## amorphous InGaZnO4 (cooled at 3 K/ps), O atom (bonded to 2 In and 1 Ga; 2.77 Å from the defect) at an O vacancy holding one H (charge +1; as H on metal; the missing O was bonded to 2 In and 1 Ga; nearest metals Ga at 1.8 Å, In at 2.0 Å, In at 2.4 Å, Zn at 3.2 Å and Zn at 3.3 Å)
r2SCAN meta-GGA results
remark: not checked against measurements; a learned potential made the glass; without the cell's charged background, about 0.2 eV higher per unit of positive charge; with the core hole its sign may differ
O 1s BE shift (initial state only) vs. mean O BE of the defect-free film: 0.16 eV
initial-state O 1s core-level binding energy shift relative to the same atom in the defect-free structure: 0.12 eV